1. unsupported (101) slab of rutile GeO2 (space group P42/mnm) containing 6 cation layers, 2×1 lateral supercell (A = 46 Å²), top and bottom surfaces each carrying 6 H2O: r²SCAN+rVV10 (remark: not checked against measurements) mean Bader charge of H2O bound to no cations (at the surface) 0.00 e